DFT results

r2SCAN+U run on Cu2NiO3 in Pmmn, (100) surface, top layer Cu2NiO3, then Cu2NiO3 finished: outward displacement of the outermost Ni atoms relative to the slab centre = -0.02 Å, outward displacement of the outermost O atoms relative to the slab centre = 0.00 Å, outward displacement of the outermost Cu atoms relative to the slab centre = -0.02 Å
r2SCAN run on Ta2S in Pbcm, (101) surface, ending in S (out of TaS2) over Ta, Ta, half a plane of Ta2S2, Ta, TaS2, Ta, Ta, TaS (out of TaS2) and Ta finished: outward displacement of the outermost S atoms relative to the slab centre = 0.07 Å
r2SCAN+rVV10 run on MnPSe3 in R-3, (01-12) surface, top layer P, then 2 Se finished: outward displacement of the outermost P atoms relative to the slab centre = 0.33 Å
r2SCAN run on BiMnO3 in Pnma, (001) surface, ending in 2 O over O finished: outward displacement of the outermost O atoms relative to the slab centre = -0.21 Å
r2SCAN+rVV10 run on Sr2Bi2Se5 in P-3m1, (0001) surface, ending in Se over Bi finished: outward displacement of the outermost Se atoms relative to the slab centre = 0.00 Å
r2SCAN run on Ca2NbN3 in C2/c, (11-1) surface, top layer a half-occupied layer of Ca2N2, then CaNb finished: outward displacement of the outermost N atoms relative to the slab centre = -0.18 Å, outward displacement of the outermost Ca atoms relative to the slab centre = -0.14 Å
r2SCAN run on Ti2NbBi in P4/mmm, (100) surface, top layer a half-occupied layer of NbBi, then 2 Ti finished: outward displacement of the outermost Nb atoms relative to the slab centre = -0.44 Å, outward displacement of the outermost Bi atoms relative to the slab centre = 0.15 Å
r2SCAN+rVV10 run on SbSe2 in C2/m, (111) surface, top layer Se, then Se and Sb finished: outward displacement of the outermost Se atoms relative to the slab centre = 0.12 Å